MoZrSnSe6 [R3] by r2SCAN (remark: doubtful: it includes the strain energy of another functional's geometry) -> formation enthalpy -0.73 eV/atom
BaSrCd2F8 [Cm] by r²SCAN+D3(BJ) (remark: doubtful: it includes the strain energy of another functional's geometry) -> formation enthalpy -3.31 eV/atom
LaLuY2O6 [Pm] by r2SCAN -> formation enthalpy -3.76 eV/atom
LiBaZnF6 [P312] by PET-MAD-S 1.6 (machine-learned potential) -> formation enthalpy -2.97 eV/atom